Simulation summary

WC predicts that Au3Al2GaSe6 (C2/m) (remark: doubtful: it includes the strain energy of another functional's geometry) has a formation energy of -0.41 eV per atom.
SevenNet-l3i5 (machine-learned potential) gives ZrNiCuSi$_2$ (I$\bar{4}$m2, no. 119) a lowest optical phonon at the zone centre (negative if imaginary) of 136.7 cm⁻¹.
DFT (PBEsol) gives Ca2SnGeAs4 (I-4) a calculated band gap of 0.44 eV.
MACE-MPA-0 (machine-learned potential) predicts that CdTiTeO$_6$ (P312, no. 149) (remark: without LO-TO splitting) has a highest zone-center phonon frequency of 666 cm⁻¹.